Simulation summary

| formula | symmetry | system | theory | remark | result |
|---|---|---|---|---|---|
| Ba1 Ga2 La1 Pd2 | - | thin film exposing the (11-20) face, approximately 9 Å thick | GAM | - | work function Φ 2.95 eV |
| Ag9 Au2 Pt16 | No. 12 | widely separated impurity pair | HISS | - | density of states N(E) averaged over approximately E_F ± 0.4 eV 0.479 states/eV per atom |
| Ge1 K1 Te3(0 0 1) slab | No. 2 | slab thickness = 19.6 Å | LDA | doubtful: it includes the strain energy of another functional's geometry | surface formation energy 0.30 J m-2 |
| Ca2 Mg4 Zn1 | - | thin film exposing the (0001) face, about 15 Å thick, orientation given in the ordered crystal's axes, with lithium in place of the outermost magnesium | HSE | - | work function Φ 3.44 eV |
| Ca1 F6 Mn1(0 0 1) slab | No. 225 | slab thickness = 8.1 Å | r²SCAN | - | VBM depth below vacuum 9.15 eV |
| Cd2 Mg1 S4 Zn1 | No. 160 | - | HSE | - | lattice parameter along the a axis 4.036 Å; lattice parameter c 39.78 Å; ρ 3.931 g/cm3; average nearest-neighbor distance 2.446 Å; minimum nearest-neighbour distance 2.347 Å |
| Ag1 Cu3 Hf4 Mg4 Zn4 | No. 215 | - | PET-OMat-S (machine-learned potential) | - | bulk modulus B 94 GPa |
| Ti4CuAg5 | Amm2 | - | PET-OMat-S (machine-learned potential) | - | formation energy per atom 0.08 eV/atom |